CaHf3N4 (P63/mmc), neutral Ca vacancy, 48-atom cell by PBEsol → average DOS within approximately ±0.4 eV of the Fermi level 0.211 states/eV per atom
ScTi2Zn6 (P6/mmm), (10-10) surface, 19.1 Å film by rev-vdW-DF2 → average DOS within approximately ±0.2 eV of the Fermi level 0.976 states/eV per atom